compound & symmetry & system & functional & remark & result \\
\hline
zincite (ZnO) & - & magnesium–vacancy defect pair (Mg$_\text{Zn}$–V$_\text{Zn}$), charge 0, spin 1, about C1 symmetry, nucleus: Zn with 4 O at 1.94 to 2.01 Å, 2.01 Å from the atom with the most spin & DD-PBE0 on HSE06 geometries & - & quadrupole coupling eQVzz/h of ⁶⁷Zn 17.6 MHz; net spin on the atom (in its Voronoi cell) 0.006 electrons \\
InGaZnO$_4$ & P2/m & gold replacing gallium, Ga and Zn ordered in rows, charge +1, spin 1/2, about Cs symmetry, nucleus: Zn with 4 O at 1.95 to 2.00 Å, 2.0 Å from the atom with the most spin, mean of 2 alike & r²SCAN on HSE06 geometries & the sign means little, as η is near 1 & quadrupole coupling eQVzz/h of ⁶⁷Zn 9.31 MHz \\